DFT results

compound & case & theory & remark & result \\
\hline
SiHCl$_3$/Mo(111) & - & optB88-vdW//rev-vdW-DF2 & the same calculation in rev-vdW-DF2 missed its lab check; some starts fell apart, so it may be short-lived & adsorption energy E$_{ads}$ (negative = bound) -0.77 eV; formation energy (gas-phase references: HCl, SiH$_4$, H$_2$) -3.27 eV \\
Ir(111)-(2×2) with 0.25 ML of O in fcc sites & surface Ir atom (bonded to 9 Ir, and to F of the adsorbate; 1.2 Å below the adsorbate-free surface's top heavy atom; one of 2 alike) beside intact adsorbed MoF6, coverage 0.98 × 10¹⁴ cm⁻² & r2SCAN+rVV10 & partly dissociated, with a bond stretched by over 18%; a bond of the surface opens & smallest bond length d(Ir–Ir) 2.66 angstrom; longest Ir–Ir bond 2.75 angstrom; iridium–fluorine bond distance to the adsorbate 2.01 angstrom \\
amorphous In-Ga-Zn oxide (In:Ga:Zn = 2:1:2) & O atom (bonded to 2 In and 2 Zn; 3.31 Å from the defect) at an O vacancy (charge +2; the missing O was bonded to 2 In and 2 Zn; nearest metals Zn at 1.8 Å, In at 2.3 Å, Zn at 2.9 Å, In at 2.9 Å and Zn at 3.2 Å) & r²SCAN & not checked against measurements; a learned potential made the glass; without the cell's charged background, about 0.2 eV higher per unit of positive charge; with the core hole its sign may differ & initial-state O 1s core-level binding energy shift relative to the O average in the defect-free film 0.07 eV; defect-induced initial-state shift in the O 1s binding energy of the same atom -0.12 eV \\
a shorted capacitor of tetragonal (P4mm) PbTiO3 (001) between SrO-ended SrMoO3(001) electrodes & 17 cation planes thick, ending in TiO2, cubic perovskite SrMoO3 strained to fit the film, abrupt single-domain model & TASK on r2SCAN+rVV10 geometries & the same calculation in HSE06 missed its lab check; sensitive to the k-mesh; carriers spilled into the film in r2SCAN+rVV10, so barriers and fields reflect a pinned band edge, not the interface & Φ$_n$ (P pointing away from the interface) 0.72 eV; n-type SBH (polarization into the interface) -0.59 eV; hole barrier Φ$_h$ at the interface with negative bound polarization charge 1.75 eV; hole barrier Φ$_h$ at the interface with positive bound polarization charge 3.05 eV \\